bare Co(0001), surface Co atom (bonded to 9 Co, and to S of the adsorbate; 0.1 Å above the adsorbate-free surface's top heavy atom; one of 3 alike) beside reacted SF4 (split into F2S (on Co) and 2 × F (on Co)), coverage 1.19 per nm² by r²SCAN ΔSCF on r²SCAN+rVV10 geometries (remark: its lab check passed, but had no case like this; other products may be lower; about the mean of a spin-split line) → core-level Co 2p3/2 binding-energy shift (relative to the substrate's own line) 0.05 eV, initial-state part of the Co 2p3/2 shift (relative to the substrate's own line) -0.13 eV, final-state (screening) part of the Co 2p3/2 shift (relative to the substrate's own line) 0.18 eV